Computed values

When SnGe₈C₃ in Pmm2 is calculated with PET-MAD-S 1.6 (machine-learned potential), the formation energy from the elements is 0.76 eV per atom.
We ran PET-MAD-S 1.6 (machine-learned potential) on CsRbLi3I5 in Cm and found that its formation energy from the elements is -1.66 eV per atom.
We ran DFT-r2SCAN on Nb₂VCN₂ in Cm and found that its formation energy from the elements is -0.95 eV per atom.
When ordered In₀.₄Al₀.₆As in I4̄m2 is calculated with DFT-r2SCAN, the formation energy from the elements is -0.52 eV per atom.
We ran RPA@r²SCAN on ZrSH₂ in R3m and found that its formation energy from the elements is -1.01 eV per atom.
When Nb₂FeMn in Fm3̄m is calculated with DFT-HSE06 (remark: doubtful), the formation energy from the elements is 0.22 eV per atom.
When Ca6Sn2O in Fm-3m is calculated with DFT-HSE06, the formation energy from the elements is -1.15 eV per atom.
When MgBePH in P3m1 is calculated with DFT-PBEsol, the formation energy from the elements is -0.35 eV per atom.
When KMg4Bi3 in R-3m is calculated with DFT-PBEsol, the formation energy from the elements is -0.33 eV per atom.
We ran DFT (LDA) on TiAg₂ in P4/nmm and found that its formation energy from the elements is -0.05 eV per atom.
When Ba₂BiInS₅ in Cmc2₁ is calculated with r²SCAN+D4+SOC (remark: doubtful: it includes the strain energy of another functional's geometry), the formation energy from the elements is -1.53 eV per atom.
We ran DFT-PBEsol on Al₃NPAs in Imm2 and found that its formation energy from the elements is -0.58 eV per atom.
When stannite Cu2ZnSiS4 in I-42m is calculated with PET-OMAD-S (machine-learned potential), the formation energy from the elements is -0.60 eV per atom.
When Ga₂B₂AsP₃ in Pm is calculated with DFT-HSE06, the formation energy from the elements is -0.24 eV per atom.
We ran DFT-r2SCAN on Mg₂Hg₂ZnS₅ in R3m and found that its formation energy from the elements is -0.93 eV per atom.
When IrNiIn4 in P4/mmm is calculated with DFT-r2SCAN, the formation energy from the elements is -0.22 eV per atom.
We ran vdW-DF3-opt1 on Na₂AgF₃ in Immm and found that its formation energy from the elements is -2.23 eV per atom.
When ordered SnS₁.₂₅Te₀.₇₅ in P3m1 is calculated with rVV10, the formation energy from the elements is -0.28 eV per atom.
We ran GAM on ScAl₂N₃ in I4̄m2 and found that its formation energy from the elements is -0.67 eV per atom.
When La3Sn in Pm-3m is calculated with DFT-r2SCAN, the formation energy from the elements is -0.56 eV per atom.
We ran r²SCAN+rVV10 on MgLaScIn in F-43m and found that its formation energy from the elements is -0.37 eV per atom.
When AgScGeS4 in I-4 is calculated with SOGGA (remark: doubtful: it relaxed to a cell whose proportions differ from the given one's by over 8%), the formation energy from the elements is -0.73 eV per atom.
We ran rSCAN on Pd₂In₂Sn in P3̄m1 (remark: doubtful: it includes the strain energy of another functional's geometry) and found that its formation energy from the elements is -0.46 eV per atom.
When Zr₆C₅ in C2/m is calculated with optB86b-vdW (remark: doubtful: it includes the strain energy of another functional's geometry), the formation energy from the elements is -0.96 eV per atom.